compound & symmetry & case & theory & result \\
\hline
monoclinic NiNb$_{2}$S$_{6}$ & C2/m, No. 12 & neutral niobium vacancy (V$_\text{Nb}$), simulation box of 27 atoms & r2SCAN+rVV10 & density of states within about 0.4 eV of the Fermi level 0.268 states/eV per atom \\
monoclinic CdHgZnSe$_{3}$(010) surface & Cm, No. 8 & t$_{film}$ = 4.2 Å & SCAN+rVV10 & ionization potential 5.83 eV \\
orthorhombic potassium cadmium trichloride (KCdCl$_{3}$) & Imma, No. 74 & sulfur-for-chlorine substitution (S$_\text{Cl}$) (4-fold site), 1/18 substitution & MS0 & net spin moment of the cell 1.002 μB; largest spin moment on one atom 0.524 μB \\
rhombohedral SrCaPI & R3m, No. 160 & bromine-for-iodine substitution (Br$_\text{I}$), doped with 14.3% bromine & hybrid DFT (HSE06) & lattice constant a 4.408 Å; lattice constant c 22.82 Å; mean distance from the doped site to its 6 nearest neighbours 3.426 Å; change in volume per atom -1.033 % \\
CsCl-type cobalt monosilicide & Pm$\bar{3}$m, No. 221 & molybdenum-for-cobalt substitution (Mo$_\text{Co}$), 1/16 substitution & BEEF-vdW & density of states within about 0.4 eV of the Fermi level 0.587 states/eV per atom; spin polarisation near the Fermi level -35.70 %; net spin moment of the cell 8.58 μB; largest spin moment on one atom 0.789 μB \\
trigonal ordered CdS$_{0.125}$Se$_{0.875}$ & P3m1, No. 156 & neutral cadmium vacancy (V$_\text{Cd}$) (site 8 of 8), 48-site supercell, all Δμ = 0 relative to the elemental phases & DFT (PBEsol) & formation energy 3.75 eV \\
tetragonal MnCoGa & I4mm, No. 107 & - & MACE-MPA-0 (machine-learned potential) & volume 12.6 Å³/atom \\
Hg2Mg2Zn2SSe5 & Cm & - & hybrid DFT (HSE06) & formation energy -0.85 eV/atom \\